We ran PBEsol on Au$_{5}$Ag$_{2}$Cu (I4/mmm, No. 139) and found that its Hill shear modulus is 30.04 GPa, its Young's modulus E in the Hill approximation is 84.76 GPa, its elastic stiffness c11 is 176.6 GPa, its elastic stiffness c12 is 151.1 GPa, its elastic stiffness c13 is 146.6 GPa and its elastic stiffness c33 is 183.1 GPa. When ordered Mg$_{0.5}$Zn$_{0.5}$La (P4/mmm, No. 123) is calculated with MACE-MPA-0 (machine-learned potential), the Hill shear modulus is 20.81 GPa, the Young's modulus E in the Hill approximation is 53.03 GPa, the elastic stiffness c11 is 54.54 GPa, the elastic stiffness c12 is 31.71 GPa, the elastic stiffness c13 is 32.15 GPa and the elastic stiffness c33 is 51.81 GPa. We ran PET-OMat-S (machine-learned potential) on BaSrUNiO$_{6}$ (F-43m, No. 216) and found that its Hill shear modulus is 51.19 GPa, its Young's modulus E in the Hill approximation is 133.6 GPa, its highest Gamma-point phonon wavenumber of the calculated cell is 736.0 cm-1, its Poisson's ratio from the Hill-averaged bulk and shear moduli is 0.305, its polycrystalline longitudinal elastic wave velocity v$_{l}$ is 5.092 km/s and its S-wave velocity of the polycrystalline material is 2.696 km/s. When PoSSeTeZn4 (I-4) is calculated with PET-MAD-S 1.6 (machine-learned potential), the Hill shear modulus is 25.30 GPa, the Young's modulus E in the Hill approximation is 65.62 GPa, the highest Gamma-point phonon wavenumber of the calculated cell is 267.2 cm-1, the energy relative to the composition-weighted average of Zn$_{4}$SSeTe$_{2}$ and Zn$_{4}$SSePo$_{2}$ in their I-42m forms is 3.002 meV per atom, the Poisson's ratio from the Hill-averaged bulk and shear moduli is 0.297 and the polycrystalline longitudinal elastic wave velocity v$_{l}$ is 3.886 km/s. We ran PET-OMat-S (machine-learned potential) on NiCuIn4 (P4/mmm) and found that its Hill shear modulus is 28.18 GPa, its Young's modulus E in the Hill approximation is 73.29 GPa, its elastic stiffness c11 is 99.14 GPa, its elastic stiffness c12 is 45.96 GPa, its elastic stiffness c13 is 40.55 GPa and its elastic stiffness c33 is 99.07 GPa. When Sn$_{5}$Se$_{5}$S (C2/m, No. 12) is calculated with PET-OMAD-S (machine-learned potential), the Hill shear modulus is 16.71 GPa, the Young's modulus E in the Hill approximation is 44.44 GPa, the Poisson's ratio from the Hill-averaged bulk and shear moduli is 0.330, the polycrystalline longitudinal elastic wave velocity v$_{l}$ is 3.335 km/s, the S-wave velocity of the polycrystalline material is 1.681 km/s and the Debye characteristic temperature from elastic data is 189.3 K. When CaYAsS (R3m, No. 160) is calculated with PBEsol, the Hill shear modulus is 45.68 GPa, the Young's modulus E in the Hill approximation is 111.5 GPa, the elastic stiffness c11 is 127.2 GPa, the elastic stiffness c12 is 34.40 GPa, the elastic stiffness c13 is 41.19 GPa and the elastic stiffness c33 is 110.9 GPa. When Ba2Pd2SeS3 (Pm) is calculated with PBEsol, the Hill shear modulus is 16.52 GPa, the Young's modulus E in the Hill approximation is 44.04 GPa, the highest Gamma-point phonon wavenumber of the calculated cell is 334.3 cm-1, the energy relative to the composition-weighted average of BaPdS$_{2}$ and BaPdSe$_{2}$ in their Cmcm forms is 5.322 meV per atom, the Poisson's ratio from the Hill-averaged bulk and shear moduli is 0.333 and the polycrystalline longitudinal elastic wave velocity v$_{l}$ is 3.489 km/s. We ran PET-OMat-S (machine-learned potential) on Sn$_{2}$PbSi$_{3}$C$_{4}$Ge$_{2}$ (P1, No. 1) and found that its Hill shear modulus is 37.40 GPa, its Young's modulus E in the Hill approximation is 98.30 GPa, its highest Gamma-point phonon wavenumber of the calculated cell is 798.1 cm-1, its Poisson's ratio from the Hill-averaged bulk and shear moduli is 0.314, its polycrystalline longitudinal elastic wave velocity v$_{l}$ is 4.878 km/s and its S-wave velocity of the polycrystalline material is 2.539 km/s. We ran SevenNet-l3i5 (machine-learned potential) on Co$_{2}$PdNi$_{6}$ (C2/m, No. 12) and found that its Hill shear modulus is 82.48 GPa, its Young's modulus E in the Hill approximation is 220.2 GPa, its Poisson's ratio from the Hill-averaged bulk and shear moduli is 0.335, its polycrystalline longitudinal elastic wave velocity v$_{l}$ is 5.969 km/s, its S-wave velocity of the polycrystalline material is 2.975 km/s and its Debye characteristic temperature from elastic data is 441.4 K. We ran MACE-MPA-0 (machine-learned potential) on MgYPd5AsP (P4mm) and found that its Hill shear modulus is 33.01 GPa, its Young's modulus E in the Hill approximation is 90.40 GPa, its highest Gamma-point phonon wavenumber of the calculated cell is 293.6 cm-1, its energy relative to the composition-weighted average of MgYPd$_{5}$P$_{2}$ and MgYPd$_{5}$As$_{2}$ in their P4/mmm forms is 5.566 meV per atom, its Poisson's ratio from the Hill-averaged bulk and shear moduli is 0.369 and its polycrystalline longitudinal elastic wave velocity v$_{l}$ is 4.367 km/s. When FeNi4 (C2/m) is calculated with MEAM (force field), the Hill shear modulus is 80.02 GPa, the Young's modulus E in the Hill approximation is 209.4 GPa, the Poisson's ratio from the Hill-averaged bulk and shear moduli is 0.308, the polycrystalline longitudinal elastic wave velocity v$_{l}$ is 5.785 km/s, the S-wave velocity of the polycrystalline material is 3.045 km/s and the Debye characteristic temperature from elastic data is 453.3 K. We ran PBEsol on ordered InP$_{0.75}$As$_{0.25}$ (P3m1, No. 156) and found that its Hill shear modulus is 30.19 GPa, its Young's modulus E in the Hill approximation is 78.22 GPa, its elastic stiffness c11 is 107.5 GPa, its elastic stiffness c12 is 46.81 GPa and its elastic stiffness c13 is 35.09 GPa. When ordered Mg$_{0.25}$Cd$_{0.25}$Zn$_{0.5}$Se$_{0.75}$S$_{0.25}$ (Cm, No. 8) is calculated with MACE-MPA-0 (machine-learned potential), the Hill shear modulus is 18.85 GPa, the Young's modulus E in the Hill approximation is 50.25 GPa, the highest Gamma-point phonon wavenumber of the calculated cell is 316.1 cm-1, the energy relative to the composition-weighted average of MgCdZn$_{2}$S$_{4}$ and MgCdZn$_{2}$Se$_{4}$ in their R3m forms is -3.663 meV per atom, the Poisson's ratio from the Hill-averaged bulk and shear moduli is 0.333 and the polycrystalline longitudinal elastic wave velocity v$_{l}$ is 4.129 km/s. We ran PBEsol on ordered BaZnSe$_{1.5}$S$_{0.5}$ (Pm, No. 6) and found that its Hill shear modulus is 13.42 GPa, its Young's modulus E in the Hill approximation is 34.44 GPa, its energy relative to the composition-weighted average of BaZnSe$_{2}$ and BaZnS$_{2}$ in their P42/m forms is 0.199 meV per atom, its Poisson's ratio from the Hill-averaged bulk and shear moduli is 0.284, its polycrystalline longitudinal elastic wave velocity v$_{l}$ is 3.240 km/s and its S-wave velocity of the polycrystalline material is 1.781 km/s. When Au$_{2}$GeSb (Pmmn, No. 59) is calculated with PET-MAD-S 1.6 (machine-learned potential), the Hill shear modulus is 12.23 GPa, the Young's modulus E in the Hill approximation is 35.02 GPa, the Poisson's ratio from the Hill-averaged bulk and shear moduli is 0.432, the polycrystalline longitudinal elastic wave velocity v$_{l}$ is 2.998 km/s, the S-wave velocity of the polycrystalline material is 1.039 km/s and the Debye characteristic temperature from elastic data is 126.4 K.